First-principles data

| formula | symmetry | case | theory | remark | result | observed |
|---|---|---|---|---|---|---|
| monoclinic ordered Si₀.₅Ge₂.₅Sb₄ | Pm | - | MACE-MPA-0 (machine-learned potential) | - | bulk modulus 20 GPa | - |
| monoclinic ordered Mg₀.₅Zn₀.₅Se₀.₂₅Te₀.₇₅ | Pm | - | GGA-PBEsol | - | hole mass (harmonic mean over directions) 0.279 m_e | - |
| Ga3Al4P7 | R3m | R3m order with 29% unlike pairs | r²SCAN | - | theoretical band gap 1.80 eV | - |
| MoW3Si8 | C2/m | - | GGA-PBEsol | - | density of states within about 0.4 eV of the Fermi level 0.136 states/eV per atom | - |
| orthorhombic TaW | Cmmm | +1% uniaxial strain along [010] | EAM (force field) | - | energy relative to the unstrained cell 1.508 meV/atom; uniaxial stress, positive in tension 2.895 GPa | - |
| VNbCN | R3m | -2.4% biaxial strain in the (0001) plane, other dimensions held | GGA-PBE | - | density of states within about 0.2 eV of the Fermi level 0.423 states/eV per atom; mean Fermi velocity 4.746 10⁵ m/s; energy relative to the unstrained cell 26.86 meV/atom; mean in-plane stress, positive in tension -18.54 GPa | - |
| galena (PbS) | Fm-3m | - | GGA-PBE | - | bulk modulus 53 GPa | bulk modulus = 62.2 GPa (galena, single crystal, 298 K, from single-crystal elastic constants) |
| HfZrGe2O8 | P-4m2 | - | GGA-PBE | - | density 6.870 g/cm³; mean distance to the nearest neighbour 1.958 Å; lattice constant a 3.460 Å; lattice constant c 10.96 Å; mean distance from the Ge site to its 4 nearest neighbours 1.931 Å | - |
| trigonal In₄GaAs₃N₈ | P3m1 | - | BLYP | - | density of states within about 0.4 eV of the Fermi level 0.114 states/eV per atom | - |
| trigonal ordered Cd₀.₅Hg₀.₅S₀.₅Se₀.₅ | P3m1 | - | PET-OMAD-S (machine-learned potential) | - | lowest optical phonon at the zone centre (negative if imaginary) 19.84 cm⁻¹ | - |
| cubic Cs₂CuAlBr₆ | Fm3̄m | - | r²SCAN | - | mean electron mass 0.22 electron masses | - |
| Mg2CdIn2SiO8 | Cm | -1.6% biaxial strain in the (001) plane | PET-OMAD-S (machine-learned potential) | - | energy relative to the unstrained cell 4.239 meV/atom; mean in-plane stress, positive in tension -3.558 GPa | - |
| trigonal TiSi₇C₈ | P3m1 | - | GGA-PBE | doubtful: it includes the strain energy of another functional's geometry | energy of formation -0.22 eV per atom | - |
| rhombohedral ordered In₁.₅Al₀.₅O₃ | R3 | +1.6% biaxial strain in the (0001) plane, other dimensions held | PET-OMat-S (machine-learned potential) | - | energy relative to the unstrained cell 7.874 meV/atom; mean in-plane stress, positive in tension 6.372 GPa | - |
| trigonal TaHfN₂ | P3m1 | on the lattice of TaNbN2 | r²SCAN | - | theoretical band gap 0.00 eV | - |
| Hf2ZrTaO8 | Pmm2 | - | MACE-MPA-0 (machine-learned potential) | - | volume 11.2 Å³ per atom | - |